Calculated properties

SnGeO3 in R-3
functional: r2SCAN+rVV10
electron density-of-states effective mass: 3.61 m₀
lightest principal electron mass: 0.69 m₀
largest principal value of the conduction-band effective mass tensor: 3.89 m₀
energy separation to the next conduction band at the CBM: 1.52 eV
m*_DOS,h: 0.53 m₀
smallest principal effective mass of holes: 0.38 m₀

TaMoTe in P4/nmm
functional: vdW-DF3-opt2
volume: 20.6 Å³ per atom

Na2CaGeO4 in I-42m
functional: a learned potential, harmonic, on a structure that the potential relaxed and DFT didn't
wavenumber of the lowest-lying q = 0 optical phonon computed with an ML potential (negative for an unstable mode): 94 cm⁻¹
maximum phonon frequency at Γ from a machine-learned interatomic potential (no NAC): 729 cm⁻¹
MLIP-predicted frequency of the softest cell-doubling mode (negative for an unstable mode): -108 cm⁻¹
MLIP minimum phonon frequency ω_min (negative if imaginary, otherwise 0): -108 cm⁻¹
MLIP maximum phonon frequency: 795 cm⁻¹

tetragonal CaTiN2 in P4/nmm
functional: r2SCAN+rVV10 with independent particles and HSE06's gap, where absorption reaches 1 per μm
photon energy at which the absorption coefficient reaches 1 μm⁻¹: 1.93 eV

tetragonal MgIn2Cl4 in I4/mmm
functional: r2SCAN+rVV10
D_calc: 3.48 g/cm³
energy above the convex hull of competing phases: 48 meV per atom
crystal binding energy relative to isolated atoms: 3.25 eV per atom

rhombohedral K3Rh(OH)6 in R-3c
functional: r2SCAN+rVV10
formation energy: -1.33 eV per atom

rhombohedral KBi2SbO6 in R3
functional: r²SCAN
D_calc: 6.97 g/cm³
energy above the convex hull of competing phases: 25 meV per atom
crystal binding energy relative to isolated atoms: 4.01 eV per atom

monoclinic MoO3·H2O in P21
functional: r2SCAN+rVV10
volume: 9.9 Å³ per atom

cubic Na3As (trisodium arsenide) in Fm-3m, temperature: 300
functional: PET-OMAD, anharmonic (SCPH), static frequency at 300 K (on a structure that the potential relaxed and DFT didn't)
static frequency of the lowest-lying zone-centre optic mode at 300 K by SCPH with a machine-learning interatomic potential: 90 cm⁻¹

Li7Pd2 in P-3m1
functional: r²SCAN
formation energy: -0.24 eV per atom

monoclinic MnGe3Te4 in Pm
functional: HSE06
calculated smallest direct gap: 0.79 eV

tetragonal CsSrBrCl2 in I4/mcm
functional: r2SCAN+rVV10
net spin moment: 0.00 μ_B/atom